Calculated properties

1. LaTi<sub>2</sub>Si<sub>2</sub>C [P4/mmm]: HSE06 (remark: doubtful: it includes the strain energy of another functional's geometry) enthalpy of formation -0.86 eV per atom
2. InAlPAs [R3m]: LDA enthalpy of formation -0.36 eV per atom
3. Sc<sub>2</sub>InGaN<sub>4</sub> [Pm]: HSE06 enthalpy of formation -0.99 eV per atom
4. BaMg<sub>3</sub>Se<sub>4</sub> [P6<sub>3</sub>/mmc]: SevenNet-0 (machine-learned potential) enthalpy of formation -1.35 eV per atom